Simulation summary

## a-InGaZnO4 obtained at a quenching rate of 3 K ps⁻¹, Zn atom (bonded to 4 O at 1.90 to 2.27 Å), defect-free, melt-quenched sample 7
LAK on r2SCAN geometries results
remark: such values missed their lab check; a learned potential made the glass
quadrupole coupling C_Q of ⁶⁷Zn: 43.2 MHz